compound & space group & case & method & electron affinity (EA) [eV] \\
\hline
lead tin telluride (Pb$_{3}$SnTe$_{4}$) & P4/mmm & (111) face, terminated by SnTe over PbTe, from the bulk band edges & r2SCAN+rVV10 & 3.78 \\
gamma-bismuth stannate (100) surface & - & terminated by a half-occupied layer of Bi$_{2}$Sn$_{2}$ over O, from the bulk band edges & HSE & 2.14 \\